beta-InSe (space group No. 194) by MACE-MPA-0+D3(BJ) (machine-learned potential) → lowest Γ-point phonon frequency excluding acoustic modes (imaginary reported as negative) 16.33 cm^-1
beta-tin Si (space group No. 141), +2% biaxial strain in the (001) plane by LAK → lowest Γ-point phonon frequency excluding acoustic modes (imaginary reported as negative) 109.5 cm^-1
SrGaSiH (space group P3m1) by DFT (PBE) → lowest Γ-point phonon frequency excluding acoustic modes (imaginary reported as negative) 121.0 cm^-1
trigonal ordered Ga0.5Al0.5As (space group No. 156) by DFT (PBEsol) → lowest Γ-point phonon frequency excluding acoustic modes (imaginary reported as negative) 60.49 cm^-1
tetragonal PtSr2SO6 (space group No. 87) by MACE-MPA-0 (machine-learned potential) → lowest Γ-point phonon frequency excluding acoustic modes (imaginary reported as negative) -69.39 cm^-1
tetragonal SnCdCa2S4 (space group No. 123) by PET-OMAD-S (machine-learned potential) → lowest Γ-point phonon frequency excluding acoustic modes (imaginary reported as negative) 48.84 cm^-1
tetragonal NbRuSr2O6 (space group No. 123) by MACE-MPA-0 (machine-learned potential) → lowest Γ-point phonon frequency excluding acoustic modes (imaginary reported as negative) 60.60 cm^-1
Ta3Al (space group Pm-3n), on the lattice of W3Al by PET-OMat-S (machine-learned potential) → lowest Γ-point phonon frequency excluding acoustic modes (imaginary reported as negative) 95.80 cm^-1
TiGe2O6 (space group C222) by PET-OMat-S (machine-learned potential) → lowest Γ-point phonon frequency excluding acoustic modes (imaginary reported as negative) -68.77 cm^-1
orthorhombic Al2YLaO6 (space group No. 44) by DFT (PBE) → lowest Γ-point phonon frequency excluding acoustic modes (imaginary reported as negative) 17.91 cm^-1
AgCu2Ge (space group Pm) by SevenNet-l3i5 (machine-learned potential) → lowest Γ-point phonon frequency excluding acoustic modes (imaginary reported as negative) 54.79 cm^-1
tetragonal CdCaF4 (space group No. 123), -1.6% biaxial strain in the (100) plane by PET-OMAD-S+D3(BJ) (machine-learned potential) → lowest Γ-point phonon frequency excluding acoustic modes (imaginary reported as negative) 133.8 cm^-1
B1 YSe, +2.4% biaxial strain in the (001) plane by DFT-LDA → lowest Γ-point phonon frequency excluding acoustic modes (imaginary reported as negative) 191.0 cm^-1
orthorhombic ordered W0.5Mo0.5 (space group No. 65) by PET-OMAD-S (machine-learned potential) → lowest Γ-point phonon frequency excluding acoustic modes (imaginary reported as negative) 151.8 cm^-1
tetragonal Al2NiTa (space group No. 139) by DFT (PBE) → lowest Γ-point phonon frequency excluding acoustic modes (imaginary reported as negative) 106.7 cm^-1
rhombohedral Cu3Mg2O5 (space group No. 160) by MACE-MPA-0 (machine-learned potential) → lowest Γ-point phonon frequency excluding acoustic modes (imaginary reported as negative) 38.90 cm^-1
IrRhAl2 (space group P4/mmm) by DFT (PBEsol) → lowest Γ-point phonon frequency excluding acoustic modes (imaginary reported as negative) 124.9 cm^-1
P, two-dimensional structure, -1.6% biaxial strain in its plane by DFT (PBE) → lowest Γ-point phonon frequency excluding acoustic modes (imaginary reported as negative) 128.2 cm^-1
tetragonal NbAs (space group No. 109) by DFT (PBE) (remark: doubtful: the k-mesh, or the interpolation on it, may be too coarse) → lowest Γ-point phonon frequency excluding acoustic modes (imaginary reported as negative) 142.7 cm^-1
cubic Al2PtTi (space group No. 225) by DFT (PBE) → lowest Γ-point phonon frequency excluding acoustic modes (imaginary reported as negative) 135.7 cm^-1
CsCu2Cl3 (space group Cmcm) by DFT (PBE) → lowest Γ-point phonon frequency excluding acoustic modes (imaginary reported as negative) -64.94 cm^-1
MgCd3Zn2Te6 (space group P3m1) by SevenNet-l3i5+D3(BJ) (machine-learned potential) → lowest Γ-point phonon frequency excluding acoustic modes (imaginary reported as negative) 17.28 cm^-1
AlH3 (space group R-3c), +2% uniaxial strain along [0001] by PET-OMAD-S (machine-learned potential) → lowest Γ-point phonon frequency excluding acoustic modes (imaginary reported as negative) 264.3 cm^-1
tetragonal Be2Li2SiS (space group No. 99) by DFT-LDA (remark: doubtful) → lowest Γ-point phonon frequency excluding acoustic modes (imaginary reported as negative) 61.82 cm^-1
wurtzite GaSb (space group No. 186), +1% biaxial strain in the (0001) plane by DFT (PBEsol) → lowest Γ-point phonon frequency excluding acoustic modes (imaginary reported as negative) 37.80 cm^-1
Sc2RuFeO6 (space group C2/m) by SevenNet-l3i5 (machine-learned potential) → lowest Γ-point phonon frequency excluding acoustic modes (imaginary reported as negative) -248.7 cm^-1
orthorhombic LiC (space group No. 71), +2.4% biaxial strain in the (001) plane, other dimensions held by DFT (PBEsol) → lowest Γ-point phonon frequency excluding acoustic modes (imaginary reported as negative) 285.8 cm^-1, direction-averaged optical dielectric constant 3.355, direction-averaged n(0) 1.832
monoclinic Ir3PtSiGe3 (space group No. 6) by SevenNet-l3i5 (machine-learned potential) → lowest Γ-point phonon frequency excluding acoustic modes (imaginary reported as negative) 60.06 cm^-1
alpha-AlAsO4 by SevenNet-l3i5 (machine-learned potential) → lowest Γ-point phonon frequency excluding acoustic modes (imaginary reported as negative) 44.81 cm^-1
tetragonal CuLaOTe (space group No. 129) by PET-OMAD-S+D3(BJ) (machine-learned potential) (remark: doubtful: it relaxed to a cell whose proportions differ from the given one's by over 8%) → lowest Γ-point phonon frequency excluding acoustic modes (imaginary reported as negative) 14.35 cm^-1
trigonal PbSi5C6 (space group No. 157) by DFT (PBE) → lowest Γ-point phonon frequency excluding acoustic modes (imaginary reported as negative) 156.4 cm^-1, direction-averaged optical dielectric constant 8.510, direction-averaged n(0) 2.917, signed birefringence (n_ε − n_ω) 0.066
rhombohedral ordered HgSe0.5Te0.5 (space group No. 160) by DFT (PBE) → lowest Γ-point phonon frequency excluding acoustic modes (imaginary reported as negative) 20.10 cm^-1